Computed values

SiN:H (amorphous, H content 20 at.%, model Si44N62H26), reaction Si-N + H2O → Si-OH + H-N of one molecule with one Si-N bond, at the product geometry, for one 1.71 Å bond chosen as representative, which had 4 N around the attacked Si and 3 Si around the leaving N, at 111° and 131° to the bond by r2SCAN+rVV10 (remark: the glass is a bond-switching model; other bonds change too; the attacked bond doesn't fully break) → atoms-in-molecules (AIM) charge on the Si undergoing attack 3.10 e, AIM charge on the departing nitrogen atom -2.06 e, Bader charge of the molecule-derived O -1.48 e, QTAIM charge of the transferred H atom 0.46 e
reaction Ta(HN(CH3)2)(N(CH3)2)3(NH)* → Ta(N(CH3)2)3(NH)* + HN(CH3)2* on N-terminated ε-TaN(10-11) by harmonic transition-state theory on r2SCAN+rVV10//rev-vdW-DF2 (remark: the same calculation in rev-vdW-DF2 missed its lab check on barriers) → 200 °C forward rate constant, log10(k/s⁻¹) 9.2, 300 °C forward rate constant, log10(k/s⁻¹) 9.9, 400 °C forward rate constant, log10(k/s⁻¹) 10.3, lg(k_rev/s⁻¹) at 300 °C, site-normalised, unit coverages -11.9
aqueous cleavage of the B-O bond of [B(OH)2F-OSiH3]⁻ (a cluster model of borosilicate glass) by acid hydrolysis with H3O⁺, 3 extra explicit H2O, [etchant] = 1 M, dissociative mechanism by ωB97M-V/SMD//B3LYP-D4 (remark: this method missed its lab check; the change with temperature is unreliable) → effective activation Gibbs energy at 80 °C (maximum rise above the lowest preceding minimum, reactants included) 33.5 kJ/mol, log10 of the per-bond transition state theory rate in s⁻¹ at 80 °C in 1 M etchant 7.9, effective activation Gibbs energy at 160 °C (maximum rise above the lowest preceding minimum, reactants included) 48.4 kJ/mol, log10 of the per-bond transition state theory rate in s⁻¹ at 160 °C in 1 M etchant 7.1
the transition state of the gas-phase ligand exchange WF6 + Al(C2H5)3 → W(C2H5)F5 + Al(C2H5)2F, singlet path by ωB97X-D3(BJ) → breaking W–F bond length 1.94 angstrom, Mayer bond order (MBO) of the W–F bond being broken 0.70, breaking Al–C bond length 2.00 angstrom, Mayer bond order (MBO) of the Al–C bond being broken 0.89, W···C separation in the nascent bond 3.29 angstrom, Mayer bond order of the forming W-C bond 0.19
SrNi2Al9 (P6/mmm), structure optimized with r2SCAN by LAK + Boltzmann transport with a constant mean free path (remark: the same calculation in r2SCAN missed its lab check; the mean Hall coefficient's sign depends on the scattering that is assumed) → 295 K ordinary Hall coeff. (low field, B along a, − for electrons, + for holes) -1.52 ×10⁻¹⁰ m³/C, ordinary Hall coefficient R_0 in the low-field limit (T = 295 K, H ∥ c, negative for electrons) -1.89 ×10⁻¹⁰ m³/C, directional mean of the ordinary Hall coefficient for ω_cτ ≪ 1 at 295 K (R_H < 0 for electrons) -1.64 ×10⁻¹⁰ m³/C
the reaction NiCl* + H* → Ni* + HCl* on Ni/Si-terminated NiSi(111) by rev-vdW-DF2 (remark: this method missed its lab check) → activation barrier from reactants adsorbed at infinite separation 2.16 eV
hydrogenated amorphous silicon carbon nitride (SiCN:H) with 39 at.% H (model composition Si36N22C28H54), reaction Si-H + H2O → Si-OH + H2 of one molecule with one Si-H bond, scission of one typical 1.5 Å bond, first shell of attacked Si: 1 H + 1 N + 2 C, of departing H: 1 Si by transition-state theory on r2SCAN+rVV10 (remark: not checked against measurements; the glass is a bond-switching model; no tunnelling or back reaction) → common logarithm of the preexponential factor A in s⁻¹ (T = 900 °C, zero-point contribution included) 11.6
low-density a-InGaZnO4 (ρ = 5.53 g/cm³), O atom (bonded to 1 In, 1 Ga and 1 Zn at 1.85 to 2.10 Å), pristine structure from quench run 4 by r2SCAN with semicore states (remark: such values missed their lab check; a learned potential made the glass) → ¹⁷O QCC (C_Q) 4.90 MHz
Si(111) whose top-layer Si atoms each carry one H, etch step (*Si)2SiF2 + HF(g) + NH3(g) → (*Si)SiF3 + *SiH + NH3(g) (HF breaking the Si-Si back bond, with NH3 as the proton's relay; once the site has reacted with 1 HF), 1.15 nm² supercell by ωB97M-V//r2SCAN+rVV10 with a CCSD(T) cluster correction (remark: r2SCAN+rVV10 missed its lab check on barriers) → activation energy barrier, intermediate as reference 0.73 eV, transition state energy with respect to the separated reactants -0.07 eV, energy barrier of the back reaction from the adsorbed products 1.43 eV, overall barrier including desorption (largest rise from any state to a later one) 0.77 eV
Si substituting for one Zr atom at a depth of 4.3 Å in Si-terminated ZrSi2(021), axes c < a < b by rev-vdW-DF2 (remark: this method missed its lab check on pure metals) → substitutional formation energy E_form (Si supplied by solid silicon, Zr removed to solid zirconium) 4.62 eV
C2H2 precursor or gas species adsorbed on hydroxylated anatase TiO2(001), terminal OH site density 4.7/nm², non-dissociative adsorption, θ = 0.78 nm⁻² by r2SCAN+rVV10 (remark: the real surface's reconstruction is left out) → nearest nonbonded approach of adsorbate C to surface H 2.20 angstrom, largest C-H bond length change upon adsorption 0.007 angstrom, largest C-C bond length change, adsorbed minus free molecule 0.003 angstrom
the reaction Ir(PF3)* → Ir* + PF3* on Ir(111) by harmonic transition-state theory on RPBE//rev-vdW-DF2 → 200 °C forward rate constant, log10(k/s⁻¹) 3.6, 300 °C forward rate constant, log10(k/s⁻¹) 5.1, 400 °C forward rate constant, log10(k/s⁻¹) 6.2, lg(k_rev/s⁻¹) at 300 °C, site-normalised, unit coverages 7.3
gaseous dimethyl sulfide (Me2S), C atom (bonded to 3 H and S; one of 2 alike), molecule in vacuo by RPBE ΔSCF on r2SCAN+rVV10 geometries → C 1s ionization potential (IP, relative to vacuum, aligned to one experimental line) 291.16 eV, C 1s chemical shift referenced to the carbon atom bonded to 4 H in the free CH4 molecule 0.32 eV
Mo (Im-3m), free-standing 4.01 nm thick (110) film, 18 atomic layers by r2SCAN (remark: this method missed its lab check on elements' work functions) → WF 4.55 eV
one Ti atom on a free-standing trigonal-prismatic (1H) WS2 monolayer missing one S atom from its upper face, in its adsorbed configuration, reached from the upper face by r2SCAN+rVV10 (remark: this method missed its lab check) → height above the mid-plane of the sheet 1.92 angstrom
the aqueous cleavage of the Si-C bond of Si(OH)F2-CH2SiH3 (a cluster model of SiC or SiCO) by HF, 3 further explicit waters, etchant at 1 mol/L, associative path by B3LYP-D4/C-PCM (remark: this method missed its lab check) → G(top) − G(bottom) at 25 °C for the two points that set the ωB97M-V barrier 160.0 kJ/mol